Calculated properties

With r2SCAN, harmonic, we obtain for orthorhombic SnMgO₂F₂ (Pmmm, #47) an RMS displacement of Sn along one axis at 298 K (r2SCAN) of 0.056 Å.
With r2SCAN, harmonic, we obtain for monoclinic SnOF₂ (C2/c, #15) (element: Sn) an RMS displacement of Sn along one axis at 298 K (r2SCAN) of 0.075 Å.